{"formula": "BiMg2FeO6", "sg": "R3", "xc": "r2SCAN+U", "crystal density [g/cm^3]": 6.06, "ΔE vs. competing phases [meV per atom]": 16}
{"formula": "Nb5Co", "sg": "Cmmm", "xc": "r2SCAN+rVV10", "crystal density [g/cm^3]": 8.67, "ΔE vs. competing phases [meV per atom]": 52, "cohesive energy per atom [eV atom⁻¹]": 6.47, "DOS at EF [per eV per atom]": 0.88}
{"formula": "Hf2NbTc3", "sg": "P4/mmm", "xc": "r2SCAN+rVV10", "crystal density [g/cm^3]": 12.39, "ΔE vs. competing phases [meV per atom]": -1, "cohesive energy per atom [eV atom⁻¹]": 7.18, "DOS at EF [per eV per atom]": 0.80}
{"formula": "Zn2SnSiP4", "sg": "I-4", "xc": "r²SCAN", "crystal density [g/cm^3]": 4.03, "ΔE vs. competing phases [meV per atom]": 9}
{"formula": "CaFeGe2O6", "sg": "C2/c", "xc": "r2SCAN+U", "crystal density [g/cm^3]": 4.60, "ΔE vs. competing phases [meV per atom]": 6}
{"formula": "B2 ScRu", "sg": "Pm-3m", "xc": "r²SCAN", "crystal density [g/cm^3]": 7.45, "ΔE vs. competing phases [meV per atom]": -34, "cohesive energy per atom [eV atom⁻¹]": 5.72, "DOS at EF [per eV per atom]": 0.76, "experimental value": "density = 7.4 g/cm³ (B2)"}
{"formula": "BaMg2V2O8", "sg": "I41/acd", "xc": "r2SCAN+U", "crystal density [g/cm^3]": 4.24, "ΔE vs. competing phases [meV per atom]": -22}
{"formula": "BeCdSn2As4", "sg": "I-42m", "xc": "r2SCAN+rVV10", "crystal density [g/cm^3]": 5.53, "ΔE vs. competing phases [meV per atom]": 10, "cohesive energy per atom [eV atom⁻¹]": 3.26}
{"formula": "scheelite-type NaTcO4", "sg": "I41/a", "xc": "r²SCAN", "crystal density [g/cm^3]": 3.74, "ΔE vs. competing phases [meV per atom]": -143, "cohesive energy per atom [eV atom⁻¹]": 4.89}
{"formula": "Cs2Pd3Se4", "sg": "Fmmm", "xc": "r2SCAN+rVV10", "crystal density [g/cm^3]": 5.89, "ΔE vs. competing phases [meV per atom]": -77, "cohesive energy per atom [eV atom⁻¹]": 3.71}
{"formula": "Hf6CoBi2", "sg": "P-62m", "xc": "r²SCAN", "crystal density [g/cm^3]": 13.45, "ΔE vs. competing phases [meV per atom]": -19, "cohesive energy per atom [eV atom⁻¹]": 5.54, "DOS at EF [per eV per atom]": 0.55}
{"formula": "Hg2Cd2ZnTe5", "sg": "I-4m2", "xc": "r2SCAN+rVV10", "crystal density [g/cm^3]": 6.61, "ΔE vs. competing phases [meV per atom]": 11, "cohesive energy per atom [eV atom⁻¹]": 2.18}
{"formula": "V2SiO5", "sg": "I41/amd", "xc": "r²SCAN", "crystal density [g/cm^3]": 3.90, "ΔE vs. competing phases [meV per atom]": 6, "cohesive energy per atom [eV atom⁻¹]": 6.31}
{"formula": "MgBeO2", "sg": "I-42d", "xc": "r²SCAN", "crystal density [g/cm^3]": 3.00, "cohesive energy per atom [eV atom⁻¹]": 5.62}
{"formula": "TlCu2O2", "sg": "Imma", "xc": "r²SCAN", "crystal density [g/cm^3]": 8.04, "ΔE vs. competing phases [meV per atom]": -11, "cohesive energy per atom [eV atom⁻¹]": 3.78}
{"formula": "LaNiOs", "sg": "Imma", "xc": "r²SCAN", "crystal density [g/cm^3]": 12.00, "ΔE vs. competing phases [meV per atom]": 0, "cohesive energy per atom [eV atom⁻¹]": 5.77, "DOS at EF [per eV per atom]": 0.66}
{"formula": "Sr3Ni4Zn4", "sg": "I-43m", "xc": "r²SCAN", "crystal density [g/cm^3]": 5.92, "ΔE vs. competing phases [meV per atom]": 5, "cohesive energy per atom [eV atom⁻¹]": 2.92, "DOS at EF [per eV per atom]": 0.79}
{"formula": "ZnInGaO4", "sg": "R3m", "xc": "r²SCAN", "crystal density [g/cm^3]": 6.40, "ΔE vs. competing phases [meV per atom]": 22, "cohesive energy per atom [eV atom⁻¹]": 4.46, "experimental value": "ZnInGaO4 (R-3m): density = 6.1 g/cm³ (single crystal, epitaxial film, X-ray reflectivity)"}
{"formula": "Fe2Si3", "sg": "P-3m1", "xc": "r²SCAN", "crystal density [g/cm^3]": 5.59, "ΔE vs. competing phases [meV per atom]": 107, "cohesive energy per atom [eV atom⁻¹]": 4.84, "DOS at EF [per eV per atom]": 0.62}
{"formula": "Li3HoP2", "sg": "P-3m1", "xc": "r2SCAN+rVV10", "crystal density [g/cm^3]": 4.35, "ΔE vs. competing phases [meV per atom]": -2}
{"formula": "CsNbSBr4", "sg": "C2", "xc": "r²SCAN", "crystal density [g/cm^3]": 3.95, "ΔE vs. competing phases [meV per atom]": 15, "cohesive energy per atom [eV atom⁻¹]": 3.56}
{"formula": "YRh2Si", "sg": "P63/mmc", "xc": "GGA-PBEsol", "crystal density [g/cm^3]": 8.27, "ΔE vs. competing phases [meV per atom]": -13, "DOS at EF [per eV per atom]": 0.34}
{"formula": "gamma-Mg2GeO4", "xc": "r2SCAN+rVV10", "crystal density [g/cm^3]": 4.41, "ΔE vs. competing phases [meV per atom]": -21, "cohesive energy per atom [eV atom⁻¹]": 5.35, "experimental value": "density = 4.38 g/cm³ (spinel)"}
{"formula": "Ba(OH)2", "sg": "P21/c", "xc": "r2SCAN+rVV10", "crystal density [g/cm^3]": 4.68, "ΔE vs. competing phases [meV per atom]": -73, "cohesive energy per atom [eV atom⁻¹]": 4.50, "experimental value": "density = 4.495 g/cm³ (monoclinic)"}
{"formula": "ZnGa4As4S", "sg": "R3m", "xc": "r²SCAN", "crystal density [g/cm^3]": 5.06, "ΔE vs. competing phases [meV per atom]": 22, "cohesive energy per atom [eV atom⁻¹]": 3.26}
{"formula": "moganite (SiO2)", "sg": "C2/c", "xc": "r²SCAN", "crystal density [g/cm^3]": 2.63, "ΔE vs. competing phases [meV per atom]": -388, "cohesive energy per atom [eV atom⁻¹]": 6.47, "experimental value": "SiO2 (hexagonal quartz-like): density = 2.65 g/cm³; SiO2 (α): cohesive energy = 1851 kJ/mol (0 K, from formation enthalpies)"}
{"formula": "ScMoSi", "sg": "P-62m", "xc": "GGA-PBEsol", "crystal density [g/cm^3]": 5.73, "ΔE vs. competing phases [meV per atom]": 139, "DOS at EF [per eV per atom]": 0.87}
{"formula": "Bi2In3S7", "sg": "Cmc21", "xc": "r2SCAN+rVV10", "crystal density [g/cm^3]": 5.57, "ΔE vs. competing phases [meV per atom]": 124, "cohesive energy per atom [eV atom⁻¹]": 3.40, "DOS at EF [per eV per atom]": 0.29}
{"formula": "Sc2Fe2Si2C", "sg": "C2/m", "xc": "r²SCAN", "crystal density [g/cm^3]": 4.71, "ΔE vs. competing phases [meV per atom]": -11, "cohesive energy per atom [eV atom⁻¹]": 5.49, "DOS at EF [per eV per atom]": 0.36}
{"formula": "Ti5N4", "sg": "I4/m", "xc": "r²SCAN", "crystal density [g/cm^3]": 5.19, "cohesive energy per atom [eV atom⁻¹]": 6.54, "DOS at EF [per eV per atom]": 0.47}
{"formula": "LiAlTe2", "sg": "I-42d", "xc": "r2SCAN+rVV10", "crystal density [g/cm^3]": 4.05, "ΔE vs. competing phases [meV per atom]": -56, "cohesive energy per atom [eV atom⁻¹]": 3.42}
{"formula": "TbNiGa", "sg": "Pnma", "xc": "r²SCAN", "crystal density [g/cm^3]": 8.95, "ΔE vs. competing phases [meV per atom]": -31, "DOS at EF [per eV per atom]": 0.59}